First-principles data

We ran transition-state theory on ωB97M-V//r2SCAN+rVV10 on the reaction Ru(tmm)(CO)3 → Ru(tmm)(CO)2* + CO (Ru(tmm)(CO)3 = tricarbonyl(trimethylenemethane)ruthenium) at a full inhibitor layer of (3-aminopropyl)triethoxysilane (bound by APTES + H* → SiC7H18NO2* + C2H6O; 1.4 per nm²) on amorphous SiO2 with 4.1 OH per 100 Å² of surface (lateral cell area 1.45 nm², under 10 Pa of gas) (remark: not checked against measurements; from a constrained structure, not a true saddle; one patch of a glass that a learned potential made; the slab has a lower form; with estimated vibrations) and found that its log10 of the first-order rate constant for reaction of the adsorbed species, in s⁻¹, at 250 °C is -6.1.

We ran transition-state theory on HSE06-D3(BJ)//r2SCAN+rVV10 on the reaction Mo(cht)(CO)2* + H2 → MoH(CO)2(cht·H)* on amorphous Si3N4 with 4.3 NH2 and 4.3 NH sites per square nanometer on which Mo(cht)(CO)3 has released CO to leave adsorbed Mo(cht)(CO)2 (lateral cell area 1.16 nm², under 10 Pa of gas) (remark: not checked against measurements; a lower path may exist; its edge-sharing tetrahedra may be unusually reactive; one patch of a glass that a learned potential made; the slab has a lower form) and found that its log10 of the first-order rate constant for reaction of the adsorbed species, in s⁻¹, at 250 °C is -0.1.